Computed values

Within r2SCAN+rVV10, H₂O/Si(100)-(2×1) with OH and H on opposite ends of each dimer and every OH on the same side of the row (adsorbed as the whole molecule, 0.85 per square nanometre) (remark: not checked against measurements) is found to have an adsorption energy (negative if bound) of -0.70 eV. Within ωB97M-V//r2SCAN+rVV10, pyrrole adsorbed on amorphous SiO2 with 4.1 F per nm² (adsorbed as the whole molecule, 0.69 per square nanometre) (remark: not checked against measurements; one small patch, and a learned potential made the glass; the surface is metastable, as it has a lower form) is found to have an adsorption energy (negative if bound) of -0.53 eV. Within RPA+rSE@PBEsol//r2SCAN+rVV10, adsorbed NH₃ on the hydroxylated (-111) surface of monoclinic HfO₂, with 2.3 terminal and 2.3 bridging OH groups per nm² (adsorbed as the whole molecule, 0.76 per square nanometre) (remark: not checked against measurements) is found to have an adsorption energy (negative if bound) of -1.46 eV. AlHMe2 adsorbed on bare Mo(110) (coverage 0.89 per nm², intact) was studied in vdW-DF2 (remark: the same calculation in r2SCAN+rVV10 missed its lab check; partly dissociated, with a bond stretched by over 18%; counts from the monomer, though the vapour can be largely dimers; at best metastable, as a reacted form is lower in r2SCAN+rVV10), where its adsorption energy (negative if bound) equals -1.62 eV. SbMe3 adsorbed on hydroxylated α-Al2O3(0001), with 15.3 bridging OH per nm² (adsorbed as the whole molecule, 0.73 per square nanometre) was studied in ωB97M-V//r2SCAN+rVV10 (remark: not checked against measurements), where its adsorption energy (negative if bound) equals -0.60 eV.